Computed values

crystal, space group, method, result
tetragonal Mn4 Rh5 Zn1, "P4/mmm, #123", r2SCAN, manganese 3d density of states at the Fermi energy per eV per manganese atom 0.53; rhodium 4d density of states at the Fermi energy per eV per rhodium atom 0.79; zinc 3d density of states at the Fermi energy per eV per zinc atom 0.020
tetragonal Al4 Ba1, "I4/mmm, #139", r2SCAN, Al–Al nearest-neighbor distance 2.56 Å; nearest-neighbour bond length d(Ba–Al) 3.29 Å
MnScInS4, Imma, r2SCAN, theoretical bandgap energy 0.00 eV
hexagonal Cu1 Mg3 Pt3 Zn2, "P-62m, #189", r2SCAN, average Bader volume of Mg 5.3 Å3; average Bader volume of Pt 24.6 Å3; average Bader volume of Cu 17.2 Å3; average Bader volume of Zn 13.0 Å3